Computed values

LAK with a full core hole on r²SCAN geometries run on amorphous In-Ga-Zn oxide (In:Ga:Zn = 1:1:4), O atom (neighbours Ga at 1.87 Å (which has 4 O), Ga at 2.01 Å (5 O), Zn at 2.06 Å (4 O), Zn at 2.08 Å (4 O)), defect-free, quenched sample 2, 1 eV broadening, energy scale calibrated to ZnO's measured peak (remark: not checked against measurements; a learned potential made the glass) finished: peak cross-section of the O K-edge absorption (1st of 2 peaks) = 1.22 Mb, peak cross-section of the O K-edge absorption (2nd of 2 peaks) = 1.19 Mb
r²SCAN+rVV10 run on oxygen-deficient Mg-doped rutile TiO₂ (1 Ti-site Mg and 1 O vacancy in 8 f.u.), lowest-energy configuration found, (101) film coherently strained to MoO₂, space group P1 (remark: not checked against measurements; for one orientation of the dopants) finished: mean bond length of Mg = 2.016 Å, shortest bond of Mg = 1.962 Å, effective coordination number of Mg = 4.9, largest displacement of Mg from its ideal site = 0.17 Å, mean bond length of Ti = 1.937 Å, shortest bond of Ti = 1.718 Å
r²SCAN+rVV10 run on perovskite SrTiO₃ with 1 Ti replaced by Hf in a supercell of 4 formula units, commensurately strained (001) thin film on SrMoO₃, film space group P1 (remark: not checked against measurements; for one orientation of the dopants) finished: share of O in the valence band edge = 0.97, share of Ti in the conduction band edge = 0.90, share of O in the conduction band edge = 0.08
r²SCAN with HSE06 band edges + a hydrogenic model with r²SCAN's band mass run on tetragonal ordered Ge₀.₂₅Si₀.₇₅ (P4̄m2), gallium on the silicon site, ordered alloy, Wyckoff position 2g with 2 Si and 2 Ge neighbors at an average distance of 2.38 Å (remark: this method missed its lab check) finished: transition level above valence band (0/-1) = 0.03 eV, transition level below conduction band (0/-1) = 0.90 eV
HSE06 on r²SCAN geometries run on amorphous oxide of Ga and Zn in the atomic ratio 1:2, Zn atom (neighbours O at 1.93, 1.94, 2.00 and 2.29 Å; nearest metal Zn at 2.91 Å; 1.99 Å from the defect) at an O vacancy (charge +1; the missing O was bonded to 1 Ga and 3 Zn; nearest metals Ga at 1.6 Å, Zn at 2.0 Å, Zn at 2.2 Å, Zn at 2.3 Å and Zn at 3.2 Å) (remark: a learned potential made the glass; this form is never the stable one in HSE06) finished: net s spin on the atom (in its PAW sphere) = 0.007 electrons, net p spin on the atom (in its PAW sphere) = 0.012 electrons, net d spin on the atom (in its PAW sphere) = 0.009 electrons
r²SCAN+rVV10 run on pristine W(110), HfCl4 adsorbed on a full inhibitor layer of 1,2,4-triazole (bound by triazole → C2H3N3*; 2.7 per nm²), less one molecule per cell,, simulation cell cross-section 1.48 nm² (remark: not checked against measurements) finished: molecular adsorption energy (negative if bound) = -3.39 eV
transition-state theory on ωB97M-V//PBE0-D3(BJ) run on gas-phase reaction GaCl2(NHEt) → GaCl2(NH2) + C2H4 (remark: not checked against measurements) finished: log10 of the high-pressure rate constant in s⁻¹ (200 °C) = -22.1, log10 of the high-pressure rate constant in s⁻¹ (300 °C) = -15.9, log10 of the high-pressure rate constant in s⁻¹ (400 °C) = -11.5
harmonic transition-state theory on optB88-vdW//rev-vdW-DF2 run on reaction Co(tmeda)Cl2* → CoCl2* + tmeda* on Al/Co-terminated CoAl(110), tmeda: tetramethylethylenediamine (remark: the same calculation in rev-vdW-DF2 missed its lab check on barriers; only an estimate, as no saddle converged) finished: log10 of the forward rate constant in s⁻¹ (200 °C) = 6.5, log10 of the forward rate constant in s⁻¹ (300 °C) = 7.8, log10 of the forward rate constant in s⁻¹ (400 °C) = 8.7, log10 of the backward rate constant in s⁻¹ (300 °C, per site at unit coverages) = 5.8, log10 of the reaction probability per collision from the gas (300 °C) = 0.0
r²SCAN+rVV10 run on amorphous SiO2 with 4.1 OH per nm², surface O atom (bonded to Si, and to Si of the adsorbate; accepting an H bond from O; 1.2 Å below the adsorbate-free surface's top heavy atom) beside reacted SiH2 (inserted into a surface Si-O bond), coverage 0.69 per nm² (remark: one small patch, and a learned potential made the glass; the surface is metastable, as it has a lower form; other products may be lower) finished: bond length O-Si = 1.63 Å, bond length O-Si (to the adsorbate) = 1.67 Å, hydrogen-bond length from H to its acceptor (accepted from O) = 1.85 Å
rev-vdW-DF2//r²SCAN+rVV10 run on (0001) surface of ruthenium with one adatom, reaction Ru* + Hacac(g) → Ru(acac)(g) + 0.5 H2(g) at the added Ru atom (originally bonded to 3 Ru), 1.57 nm^2 surface supercell (remark: not checked against measurements; another spin state is close in energy; its electronic state is in doubt) finished: overall reaction energy per atom removed = 3.51 eV
DFT-r2SCAN run on wurtzite AlN with Li on 12.5% of the cation sites and Si on 25% of the cation sites, stress-free, one quasi-random Al30Si12Li6N48 cell finished: static permittivity perpendicular to c (at fixed strain) = 8.26, static permittivity along c (at fixed strain) = 9.59
CCSD(T)//ωB97X-D3(BJ) run on gas-phase DI process e⁻ + In(OH)₂ → 2e⁻ + In(OH)⁺ + OH (remark: not checked against measurements) finished: thermochemical threshold energy at 0 K = 10.87 eV
DFT-HSE06 run on chlorine incorporated in place of oxygen in the amorphous InGaZnO₄ network, parent site O, CN = 3: Zn (1.96 Å), In (2.03 Å), In (2.08 Å) (remark: a learned potential made the glass; not checked against measurements; one site in one model; the ion has left its site, so it's more like an interstitial near a neutral vacancy) finished: transition level below conduction band (+1/-1) = -0.05 eV
ωB97M-V//PBE0-D3(BJ) run on gas-phase reaction WOCl4(CO) → WOCl4 + CO (remark: this method missed its lab check) finished: bond dissociation enthalpy at 298 K = 24.2 kJ/mol, Gibbs energy of reaction at 298 K and 1 bar = -17 kJ/mol, Gibbs energy of reaction at 500 K and 1 bar = -47 kJ/mol, Gibbs energy of reaction at 700 K and 1 bar = -76 kJ/mol
harmonic transition-state theory on RPBE//rev-vdW-DF2 run on SiClOCH(CH₃)₂* dissociation to CH₃CH(CH₃)O* + SiCl* on Si-terminated TiSi₂ (C54) (111) finished: log10 of the forward rate constant in s⁻¹ (200 °C) = 0.4, log10 of the forward rate constant in s⁻¹ (300 °C) = 2.4, log10 of the forward rate constant in s⁻¹ (400 °C) = 3.8, log10 of the backward rate constant in s⁻¹ (300 °C, per site at unit coverages) = 7.1
DFT-r2SCAN run on 4H-SiC (P63mc) with a substitutional Bi concentration of 1.3×10²¹/cm³ (2.78% of C lattice sites), neutral dopant in a periodic supercell, hexagonal site with 4 Si neighbors, undoped r2SCAN lattice parameters, 3m site symmetry, without SOC (remark: not checked against measurements; another form is close in energy, and other methods may prefer it) finished: Fermi level above the conduction band edge (undoped host with as many electrons in rigid bands) = 0.378 eV, density of states at the Fermi level (undoped host with as many electrons in rigid bands) = 7.7e+21 per eV per cm³